## O atom loss from gaseous CrOF4 to form CrF4
r2SCAN-D4//ωB97X-D3(BJ) results
remark: not checked against measurements; the double hybrid and the other functionals disagree
bond cleavage energy at 0 K: 2.68 eV